formula & case & method & remark & result \\
\hline
perovskite CaTiO$_3$ with 1 Sc and 1 Nb both substituting for Ti per 8 formula units & lowest-energy config. found, stress σ = 0, s.g. P1 & HSE06 on r2SCAN+rVV10 geometries & not checked against measurements & computed band gap 3.81 eV \\
Ba-substituted polar orthorhombic Hf$_{0.25}$Zr$_{0.75}$O$_2$ with Ba on 6.25% of cation sites and 3.12% of the O sites vacant to compensate it & zero pressure, one Zr$_{23}$Hf$_7$Ba$_2$O$_{62}$ SQS & r2SCAN meta-GGA & not checked against measurements & computed band gap (counting any defect levels) 4.20 eV \\
180° ferroelectric domain wall parallel to (100) in the polar orthorhombic (Pca2_1) phase of ZrO$_2$ & with the tetragonal pattern reversed and the polar layers in register, strained across the polar axis by +1.5% along a and 0% along b & r2SCAN+rVV10 & not checked against measurements & computed band gap (of a single domain, on the supercell's k-mesh) 4.37 eV; computed band gap (with the walls, on the supercell's k-mesh) 4.11 eV; valence band edge relative to a single domain's 0.18 eV; conduction band edge relative to a single domain's -0.08 eV \\